compound	case	theory	remark	result
a-InGaO (In:Ga = 3:1)	nearest metal to an H on metal at an O vacancy holding one H (charge -1; with two electrons trapped on metals)	LAK ΔSCF on r2SCAN geometries	not checked against measurements; a learned potential made the glass; most sites may ionize in a larger cell; some sites include a lasting rearrangement of the glass; most sites are probably less stable than at charge +1	scatter (1σ) of the core-level Ga 2p binding-energy shift (over 5 sites where that is Ga) 0.18 eV
non-crystalline In–Ga–Zn oxide with [In]:[Ga]:[Zn] = 3:1:2	nearest metal to an H on metal at interstitial H (charge -1)	HSE06 ΔSCF on r2SCAN geometries	not checked against measurements; a learned potential made the glass; some sites aren't minima in HSE06; some sites include a lasting rearrangement of the glass; most sites probably have a lower form	scatter (1σ) of the core-level Ga 2p binding-energy shift (over 4 sites where that is Ga) 0.25 eV; scatter (1σ) of the core-level Zn 2p binding-energy shift (over 10 sites where that is Zn) 0.27 eV
non-crystalline In–Ga–Zn oxide with [In]:[Ga]:[Zn] = 1:1:4	nearest metal to an H on metal at an O vacancy holding one H (charge +1)	LAK ΔSCF on r2SCAN geometries	not checked against measurements; a learned potential made the glass; some sites include a lasting rearrangement of the glass	scatter (1σ) of the core-level Ga 2p binding-energy shift (over 5 sites where that is Ga) 0.20 eV; scatter (1σ) of the core-level Zn 2p binding-energy shift (over 6 sites where that is Zn) 0.17 eV
InGaZnO4 in the amorphous phase	metal with a share of the trapped electrons at an O vacancy holding one H (charge -1; with two electrons trapped on metals)	HSE06 ΔSCF on r2SCAN geometries	not checked against measurements; a learned potential made the glass; some sites may ionize in a larger cell; some sites aren't minima in HSE06; some sites include a lasting rearrangement of the glass; most sites are probably less stable than at charge +1	scatter (1σ) of the core-level Ga 2p binding-energy shift (over 25 sites where that is Ga) 0.31 eV; scatter (1σ) of the core-level In 3d binding-energy shift (over 36 sites where that is In) 0.35 eV
non-crystalline In–Ga–Zn oxide with [In]:[Ga]:[Zn] = 1:2:1	metal atom (of those within 4 Å) whose 1s level changes most at interstitial H (charge +1)	LAK ΔSCF on r2SCAN geometries	not checked against measurements; a learned potential made the glass; some sites include a lasting rearrangement of the glass	scatter (1σ) of the core-level Ga 2p binding-energy shift (over 5 sites where that is Ga) 0.43 eV; scatter (1σ) of the core-level In 3d binding-energy shift (over 5 sites where that is In) 0.17 eV; scatter (1σ) of the core-level Zn 2p binding-energy shift (over 5 sites where that is Zn) 0.09 eV
a-InGaO (In:Ga = 1:5)	nearest metal to an H on metal at interstitial H (charge -1)	LAK ΔSCF on r2SCAN geometries	not checked against measurements; a learned potential made the glass; some sites include a lasting rearrangement of the glass; most sites probably have a lower form	scatter (1σ) of the core-level Ga 2p binding-energy shift (over 8 sites where that is Ga) 0.11 eV
amorphous Ga-Zn oxide (Ga:Zn = 5:1)	metal atom (of those within 4 Å) whose 1s level changes most at an O vacancy (charge +2)	LAK ΔSCF on r2SCAN geometries	not checked against measurements; a learned potential made the glass; some sites include a lasting rearrangement of the glass	scatter (1σ) of the core-level Ga 2p binding-energy shift (over 7 sites where that is Ga) 0.47 eV
non-crystalline In–Ga–Zn oxide with [In]:[Ga]:[Zn] = 4:2:3	nearest metal to an H on metal at an O vacancy holding one H (charge -1; with two electrons trapped on metals)	r2SCAN ΔSCF	not checked against measurements; a learned potential made the glass; some sites may ionize in a larger cell; some sites include a lasting rearrangement of the glass; most sites are probably less stable than at charge +1	scatter (1σ) of the core-level Ga 2p binding-energy shift (over 5 sites where that is Ga) 0.13 eV
non-crystalline In–Ga–Zn oxide with [In]:[Ga]:[Zn] = 4:1:1	metal with a share of the trapped electrons at an O vacancy holding one H (charge -1; with two electrons trapped on metals)	r2SCAN ΔSCF	not checked against measurements; a learned potential made the glass; some sites may ionize in a larger cell; some sites aren't minima in HSE06; some sites include a lasting rearrangement of the glass; most sites are probably less stable than at charge +1	scatter (1σ) of the core-level Ga 2p binding-energy shift (over 4 sites where that is Ga) 0.27 eV
non-crystalline In–Ga–Zn oxide with [In]:[Ga]:[Zn] = 1:3:2	metal with a share of the trapped electrons at interstitial H (charge -1; with two electrons trapped on metals)	r2SCAN ΔSCF	not checked against measurements; a learned potential made the glass; some sites include a lasting rearrangement of the glass; most sites are probably less stable than at charge +1	scatter (1σ) of the core-level Ga 2p binding-energy shift (over 15 sites where that is Ga) 0.28 eV; scatter (1σ) of the core-level Zn 2p binding-energy shift (over 4 sites where that is Zn) 0.27 eV
a-InGaO (In:Ga = 1:1)	nearest metal to an H on metal at interstitial H (charge -1)	r2SCAN ΔSCF	not checked against measurements; a learned potential made the glass; some sites include a lasting rearrangement of the glass; most sites probably have a lower form	scatter (1σ) of the core-level Ga 2p binding-energy shift (over 10 sites where that is Ga) 0.18 eV; scatter (1σ) of the core-level In 3d binding-energy shift (over 6 sites where that is In) 0.34 eV
non-crystalline In–Ga–Zn oxide with [In]:[Ga]:[Zn] = 3:2:1	metal atom (of those within 4 Å) whose 1s level changes most at interstitial H (charge +1)	HSE06 ΔSCF on r2SCAN geometries	not checked against measurements; a learned potential made the glass	scatter (1σ) of the core-level Ga 2p binding-energy shift (over 4 sites where that is Ga) 0.36 eV